Calculated properties

A neutral silicon interstitial (Si_{i}) in ordered Si0.5Ge0.5 in R3m (+0.5% biaxial strain in the (0001) plane (cubic {111}), 32-atom supercell) was studied in GGA-PBEsol, where its maximum displacement of a host atom from its unrelaxed position equals 0.168 Å.